regular Ga atom (as a self-trapping site) near the interface of amorphous Al2O3 on amorphous InGa3Zn2O8, 4.1 Å into the amorphous InGa3Zn2O8 from interface 1, at a site bonded to 4 O
functional: HSE06 hybrid DFT
remark: one site in one model
M_tot (spin) for charge state 0: 0.00 Bohr magnetons

Al-site Mg near the a-Al2O3/a-InGaZnO4 interface, 0.5 Å into the amorphous Al2O3 from interface 2, at a site bonded to 4 O
functional: HSE06 hybrid DFT
remark: one site in one model
M_tot (spin) for charge state +1: 0.00 Bohr magnetons
distance from the Mg atom to its nearest bonded neighbor, O, in the +1 charge state: 1.842 Å
IAO charge of the Mg atom, charge state +1: 1.69 e

oxygen vacancy with 2 incorporated hydrogen atoms near the interface of monoclinic HfO2(001) on amorphous SiO2, 5.9 Å into the monoclinic HfO2 from interface 1
functional: HSE06 hybrid DFT
remark: one site in one model; its depth differs with its charge
M_tot (spin) for charge state +2: 0.00 Bohr magnetons

an O vacancy with 2 N in place of 2 O beside it near the interface of amorphous Al2O3 on amorphous SiO2, 1.2 Å into the amorphous Al2O3 from interface 1
functional: HSE06 hybrid DFT
remark: one site in one model
M_tot (spin) for charge state -3: 1 Bohr magnetons
max. Hirshfeld spin per atom (Al, q = -3): 0.29 Bohr magnetons